Computed values

[DFT (r2SCAN)] low-density a-InGaZnO4 (ρ = 4.75 g/cm³), O atom (bonded to 1 In, 1 Ga and 1 Zn; 3.46 Å from the defect) at interstitial H (charge -1; as H on metal; nearest metals Ga at 1.5 Å, Ga at 3.2 Å and In at 4.0 Å) (remark: such values missed their lab check; a learned potential made the glass; usually not the lowest form at this charge): C_Q (e²qQ/h) of ¹⁷O = 3.12 MHz, quadrupole asymmetry parameter η = 0.80